{"compound": "cubic In2O3", "system": "nearest-neighbor V_In–Zn_In pair, first In site 6-coordinate by O, mean 2.18 Å, second In site 6-coordinate by O, mean 2.19 Å, spin-only moments 2 μB (charge 0) and 1 μB (charge -1)", "method": "HISS", "remark": "a lower electronic state was found; such values missed their lab check", "E_opt (vertical), electron photoionization to the conduction band from charge -1 [eV]": 3.20}
{"compound": "amorphous gallium zinc oxide with an atomic Ga:Zn ratio of 1:1", "system": "Ga atom (neighbours O at 1.82, 1.82 and 1.87 Å; H at 1.66 Å; nearest metal Ga at 3.05 Å; 1.66 Å from the defect) at an O vacancy holding one H (charge +1; as H on metal; the missing O was bonded to 2 Ga and 1 Zn; nearest metals Ga at 1.8 Å, Zn at 2.0 Å, Ga at 2.8 Å, Ga at 3.5 Å and Ga at 3.6 Å)", "method": "r²SCAN", "remark": "such values missed their lab check; a learned potential made the glass", "⁷¹Ga quadrupole coupling C_Q (eQV_zz/h) [MHz]": -12.1, "quadrupolar asymmetry parameter ηQ": 0.43}
{"compound": "β-Si3N4", "system": "nearest-neighbor V_N–Al_Si pair, N site in a shell of 3 Si, mean radius 1.73 Å, charge states +1 and 0 with net moments of 1 μB and 0 μB respectively", "method": "DD-r2SCAN", "remark": "one charge is never the lowest (negative U); such values missed their lab check", "effective phonon energy ħΩ in charge state +1, along the +1/0 configuration coordinate [meV]": 33, "structural relaxation energy of the q = 0 state from the atomic positions of the q = +1 state [eV]": 1.74, "electron–phonon coupling strength (Huang–Rhys factor) in charge state 0, from the geometry of charge state +1": 38, "effective phonon energy ħΩ in charge state 0, along the +1/0 configuration coordinate [meV]": 42, "FWHM at 0 K of the luminescence from electron capture by a centre of charge +1 [eV]": 0.67}
{"compound": "V_O defect in the interface region of a-HfO2 on a-Al2O3", "system": "z = 1.9 Å into a-Al2O3 (z = 0 at interface 1), bonding neighbors: 3 Al, EF = 0 at the a-HfO2 VBM, O2 molecules as chemical potential reference", "method": "HISS", "remark": "one site in one model; not converged with the cell's size; a lower structure may be missing; not checked against measurements", "formation energy, charge state +2 [eV]": -2.63}
{"compound": "one Pb atom on free-standing monolayer 1H-TaS2 with O in place of one S of the upper face", "system": "where it lands from below", "method": "rev-vdW-DF2", "remark": "the same calculation in r2SCAN+rVV10 missed its lab check", "z coordinate relative to the sheet's mid-plane [angstrom]": -3.43}
{"compound": "amorphous Zr2Al2O7 network", "system": "one H2 molecule, at one cell's bottleneck, in a ring of 3 Al, 2 Zr and 5 O atoms, centred 1.17 Å from the nearest atom of the undisturbed glass, closest contact H to O 1.74 Å", "method": "PBE0-D3(BJ) on r2SCAN+rVV10 geometries", "remark": "not checked against measurements; a learned potential made the glass; bonds of the glass change; for the intact gas, which may also react with the glass; a lower path may be missing", "bottleneck energy of the easiest permeation path through the glass, relative to the permeant in vacuum [eV]": 1.95, "overall diffusion barrier along the optimal minimum-energy path (MEP) through the glass, referenced to the lowest-energy site [eV]": 1.90}
{"compound": "entrance-channel complex of the gas-phase Nb(CH3O)5 + CH3 → Nb(CH3O)4(HCHO) + CH4 abstraction", "system": "doublet state", "method": "ωB97M-V//ωB97X-D3(BJ)", "remark": "not checked against measurements", "enthalpy at 298 K with respect to the infinitely separated reactants [kJ mol⁻¹]": -7.7}
{"compound": "gaseous Ti(CH2Ph)Cl3", "system": "name: (benzyl)trichlorotitanium", "method": "ωB97X-D3(BJ)", "Hirshfeld atomic charge of Ti [e]": 0.43, "Hirshfeld charge on the benzyl ligand [e]": 0.01, "Hirshfeld partial charge on each chlorine atom [e]": -0.15}